We ran r2SCAN+D3(BJ)-ATM on Zr2TiVN4(11-20) (R3m) (7.7-Å-thick slab) and found that its work function Φ is 3.02 eV.
When B3N2As (P3m1) is calculated with r2SCAN meta-GGA, the a is 2.845 Å and the c is 14.20 Å.